{"compound": "Sr2Rh2GeSi", "space_group": "P4mm", "method": "vdW-DF3-opt1", "remark": "doubtful: it relaxed to a cell whose proportions differ from the given one's by over 8%", "enthalpy of formation [eV per atom]": -0.76}
{"compound": "InGeP", "space_group": "P3m1", "method": "OFR2", "enthalpy of formation [eV per atom]": 0.01}
{"compound": "Zr8Rh", "space_group": "I4/mmm", "method": "HSE06 hybrid DFT", "enthalpy of formation [eV per atom]": -0.09}
{"compound": "MgZn5SeTe5", "space_group": "P3m1", "method": "WC", "remark": "doubtful: it includes the strain energy of another functional's geometry", "enthalpy of formation [eV per atom]": -0.53}